Computed values

[r²SCAN] amorphous InGaZnO4 of low density (5.24 g/cm³), O atom (bonded to 2 In and 2 Zn; to 2 In and 1 Zn without the defect; 3.52 Å from the defect) at an O vacancy (charge +2; the missing O was bonded to 3 In and 1 Zn; nearest metals In at 2.4 Å, In at 2.6 Å, Zn at 2.8 Å, In at 3.2 Å and Zn at 3.3 Å) (remark: such values missed their lab check; a learned potential made the glass; includes a lasting rearrangement of the glass): ¹⁷O NMR quadrupolar coupling parameter C_Q = 2.02 MHz, EFG asymmetry parameter η = 0.86